Simulation summary

| Compound | Symmetry | System | experimental value | Theory | Remark | Result |
|---|---|---|---|---|---|---|
| Co3Pd4Ni | P-6m2, no. 187 | Ag dopant on a Pd site (Ag(Pd)) (site 2 of 2), 2.78% Ag | - | DFT (PBEsol) | - | density of states within about 0.4 eV of the Fermi level 1.149 states/eV per atom; spin polarisation near the Fermi level -64.97 %; net spin moment of the cell 68.22 μB; largest spin moment on one atom 2.037 μB |
| HfTiAg2 | Cmm2, no. 35 | - | - | AM05 | - | density of states within about 0.4 eV of the Fermi level 0.590 states/eV per atom |
| TiMo2RuN4 | P-3m1, no. 164 | S dopant on a N site (S(N)) (next to 3 Mo and 3 Ru), 1 in 16 | - | r2SCAN meta-GGA | - | density of states within about 0.4 eV of the Fermi level 0.589 states/eV per atom |
| Y2Sc4Sn3O2 | I4/mmm | Ge substituting for Sn (8-fold site), 1 in 9 | - | DFT (PBEsol) | doubtful: it relaxed to a cell whose proportions differ from the given one's by over 8% | density of states within about 0.4 eV of the Fermi level 0.510 states/eV per atom |
| La3Cu4Al4 | I-42m, no. 121 | Zn dopant on a Cu site (Zn(Cu)), 1 in 12 | - | DFT-LDA | - | density of states within about 0.4 eV of the Fermi level 0.537 states/eV per atom |
| CrB-type YSi | - | - | - | r2SCAN+SOC | - | density of states within about 0.4 eV of the Fermi level 0.492 states/eV per atom |
| ZrNi3Ge2 | P63/mmc, no. 194 | neutral Zr-on-Ni antisite (Zr(Ni)) (7-fold site), 36-atom cell | - | r2SCAN+rVV10 | - | density of states within about 0.4 eV of the Fermi level 0.541 states/eV per atom |
| Ba3MgY3Se8 | R-3m, no. 166 | neutral Ba vacancy (V(Ba)), 30-atom cell | - | DFT (PBEsol) | - | density of states within about 0.4 eV of the Fermi level 0.013 states/eV per atom |
| Sc5BiSe4 | Immm, no. 71 | - | - | SOGGA11 | - | density of states within about 0.4 eV of the Fermi level 0.585 states/eV per atom |
| MoNi2Si2 | P4/mbm | Sb substituting for Si, 1 in 12 | - | DFT (PBEsol) | - | density of states within about 0.4 eV of the Fermi level 0.314 states/eV per atom |
| YCuAl2 | C2/m, no. 12 | neutral O interstitial (O(i)), 36-atom cell | - | DFT-LDA | - | density of states within about 0.4 eV of the Fermi level 0.482 states/eV per atom |
| V4GeSiN2 | P-6m2, no. 187 | Ga dopant on a Ge site (Ga(Ge)), 1 in 4 | - | r2SCAN+D3(BJ) | - | density of states within about 0.4 eV of the Fermi level 0.720 states/eV per atom |
| Nb4TeS7 | P3m1, no. 156 | - | - | LAK | - | density of states within about 0.4 eV of the Fermi level 0.509 states/eV per atom |
| Hf5Se4 | I4/m | - | - | r2SCAN meta-GGA | - | density of states within about 0.4 eV of the Fermi level 0.485 states/eV per atom |
| ZrNb3C4 | R-3m, no. 166 | - | - | BEEF-vdW | - | density of states within about 0.4 eV of the Fermi level 0.346 states/eV per atom |
| 6H-BaRuO3 | P63/mmc | H substituting for O (site 1 of 2), 1 in 18 | - | r2SCAN+rVV10 | - | density of states within about 0.4 eV of the Fermi level 0.609 states/eV per atom |
| Nb3Mo13 | Amm2 | Re substituting for Mo (site 6 of 7), 1 in 26 | - | OFR2 | - | density of states within about 0.4 eV of the Fermi level 0.560 states/eV per atom |
| Zr6RuSe2 | P-62m | - | - | HSE12s | - | density of states within about 0.4 eV of the Fermi level 0.589 states/eV per atom; shear modulus (Hill average) 67.46 GPa; Young's modulus (Hill average) 172.8 GPa; elastic constant C11 209.9 GPa; elastic constant C12 80.43 GPa; elastic constant C13 101.6 GPa |
| Cs2La2Bi2Se | I4/mmm, no. 139 | - | - | DFT (PBEsol) | doubtful: it relaxed to a cell whose proportions differ from the given one's by over 8% | density of states within about 0.4 eV of the Fermi level 0.436 states/eV per atom |
| La2Ni3AuAs4 | P-4m2, no. 115 | - | - | HSE06 hybrid DFT | - | density of states within about 0.4 eV of the Fermi level 0.307 states/eV per atom |
| IrO2 | Pa-3, no. 205 | - | - | AM05 | doubtful: the average over energy may be far from the value at the Fermi level itself, and can even change the other way | density of states within about 0.4 eV of the Fermi level 0.627 states/eV per atom |
| LaAu2GaSi | P4/nmm | - | - | DFT (PBEsol) | - | density of states within about 0.4 eV of the Fermi level 0.370 states/eV per atom |
| Zr3Ag3S8 | R-3m, no. 166 | Li dopant on an Ag site (Li(Ag)) (6-fold site), 1 in 6 | - | TM | - | density of states within about 0.4 eV of the Fermi level 0.219 states/eV per atom |
| Al2AsSb | C2/m, no. 12 | Si dopant on a Sb site (Si(Sb)), 1 in 18 | - | optPBE-vdW | - | density of states within about 0.4 eV of the Fermi level 0.374 states/eV per atom |
| TaRu2Pt | P4/mmm | neutral Ta-on-Pt antisite, 32-atom cell | - | DFT (PBEsol) | - | density of states within about 0.4 eV of the Fermi level 0.764 states/eV per atom |
| IrB(010) surface | Pnma, no. 62 | 7.7 Å film | - | r2SCAN meta-GGA | - | density of states within about 0.4 eV of the Fermi level 0.260 states/eV per atom |
| antiperovskite Mn4N | - | - | ordered moment 3.85 μB (ε, for Mn, 77 K, Mn I site, neutron diffraction) | optB86b-vdW | - | density of states within about 0.4 eV of the Fermi level 1.301 states/eV per atom; spin polarisation near the Fermi level 14.95 %; largest spin moment on one atom 3.635 μB |
| Sc6In2O | Fm-3m, no. 225 | neutral Sc vacancy (V(Sc)), 36-atom cell | - | r2SCAN meta-GGA | - | density of states within about 0.4 eV of the Fermi level 0.979 states/eV per atom |
| Ca2Mg5Y | I4/mmm | neutral H interstitial, 32-atom cell | - | DFT-LDA | - | density of states within about 0.4 eV of the Fermi level 0.624 states/eV per atom |
| Ca4MgAu | F-43m, no. 216 | Li dopant on a Mg site (Li(Mg)), 1 in 4 | - | r2SCAN meta-GGA | - | density of states within about 0.4 eV of the Fermi level 0.859 states/eV per atom |
| Hf4TaC5 | R-3m, no. 166 | - | - | optB88-vdW | - | density of states within about 0.4 eV of the Fermi level 0.201 states/eV per atom |
| CaSc2Pt3 | P4/mmm | - | - | DFT-LDA | - | density of states within about 0.4 eV of the Fermi level 0.512 states/eV per atom |